{"compound": "MoGe₆₃", "space_group": "P-43m", "method": "r²SCAN", "volume [Å3/atom]": 22.9}
{"compound": "Sc₂HfN₃", "space_group": "P-3m1", "method": "r2SCAN+rVV10", "volume [Å3/atom]": 11.4}